Computed values

Task: estimate the rVV10 result for the copper tin chloride Cu<sub>2</sub>SnCl<sub>6</sub> (R3, rhombohedral) (biaxially strained by +1.5% in the (0001) plane).
Answer: lowest q = 0 optical phonon frequency ν<sub>opt</sub> (minus sign if imaginary) 62.13 1/cm

Task: estimate the GW (G0W0 from PBEsol) result for the indium aluminum antimonide InAlSb<sub>2</sub> (P3m1, trigonal) (biaxially strained by -1.5% in the (0001) plane).
Answer: calculated E<sub>g</sub>^dir 0.953 eV